When a substitutional Re impurity at the Ge site in α-germanium telluride is calculated with HSE06 hybrid DFT (remark: a charge may not be stable; this method missed its lab check on levels), the E$_{ZPL}$ (electron capture, initial charge +1) is 0.39 eV, the reorganization energy for electron capture by the q = +1 defect is 0.11 eV, the free-to-bound emission peak (radiative electron capture, initial q = +1) is 0.28 eV and the full width at half maximum of the emission band at 300 K for electron capture at charge +1 is 0.17 eV.